Simulation summary

According to DD-PBE0 on HSE06 geometries, the Ge<sub>Si</sub>-H<sub>i</sub> complex in 4H-SiC (4H polytype, charge 0, spin 1/2, on the quasi-cubic site of Si, about Cs symmetry, nucleus: C with 4 Si at 1.89 to 1.91 Å and 1 H at 2.09 Å, 2.09 Å from the atom with the most spin) (remark: this charge is never the stable one) has a carbon-13 contact hyperfine coupling of 17.8 MHz, a ¹³C anisotropic hyperfine parameter b (A∥ = a + 2b) of 4.76 MHz and a local spin population from Voronoi analysis of 0.043 electrons.